- indium monophosphide [F-43m, no. 216], ordered N-for-P substitution (1 per 8 P sites), In8P7N (F-43m), uncharged cell, pure shear stress on (111) along [11-2], other stresses zero: r2SCAN ε⊥ (normal to the slip plane) at shear strain γ = 1.4% 0.0 %, ε⊥ (normal to the slip plane) at shear strain γ = 3.5% 0.0 %, ε⊥ (normal to the slip plane) at shear strain γ = 7% 0.0 %, ε⊥ (normal to the slip plane) at shear strain γ = 10.5% 0.0 %, ε⊥ (normal to the slip plane) at shear strain γ = 14% -0.1 %, ε⊥ (normal to the slip plane) at shear strain γ = 17.5% -0.3 %
- NiAl [Pm-3m], in shear on (112) along [11-1], other stresses relaxed: r2SCAN ε⊥ (normal to the slip plane) at shear strain γ = 1.4% -0.3 %, ε⊥ (normal to the slip plane) at shear strain γ = 3.5% -0.6 %, ε⊥ (normal to the slip plane) at shear strain γ = 7% -1.1 %, ε⊥ (normal to the slip plane) at shear strain γ = 10.5% -1.4 %
- GaAs [F-43m], ordered alloy with Si on 1 of 8 Ga sites, neutral Ga7SiAs8 cell of symmetry F-43m, in shear on (111) along [11-2], other stresses relaxed: r2SCAN ε⊥ (normal to the slip plane) at shear strain γ = 42% -1.5 %, ε⊥ (normal to the slip plane) at shear strain γ = 43.8% -1.8 %, ε⊥ (normal to the slip plane) at shear strain γ = 44.6% -1.8 %
- aluminium nitride [F-43m, no. 216], fully relaxed (111)[11-2] shear deformation: r2SCAN ε⊥ (normal to the slip plane) at shear strain γ = 42% -3.0 %
- cadmium(II) telluride [F-43m, no. 216], fully relaxed (110)[001] shear deformation: r2SCAN (remark: past the peak, where the crystal may have given way) ε⊥ (normal to the slip plane) at shear strain γ = 25.8% -2.3 %
- elemental ruthenium [Fm-3m, no. 225], [11-2] shear on (111) at fixed hydrostatic p = 4 GPa, other σij relaxed, σ and ε taken with respect to the unsheared state at p: r2SCAN (remark: past the first instability in r2SCAN) ε⊥ (normal to the slip plane) at shear strain γ = 10.5% 0.4 %, ε⊥ (normal to the slip plane) at shear strain γ = 14% 0.8 %, ε⊥ (normal to the slip plane) at shear strain γ = 17.5% 1.2 %, ε⊥ (normal to the slip plane) at shear strain γ = 21% 1.7 %, ε⊥ (normal to the slip plane) at shear strain γ = 24.5% 2.2 %